[r2SCAN+U] Li2 Ni1 O2(110) surface [Cmc21, orthorhombic]: surface energy = 1.04 J m⁻²
[r2SCAN+rVV10] Ca2 Te4 Th1 [Cmmm, orthorhombic]: net magnetization = 0.00 μB per atom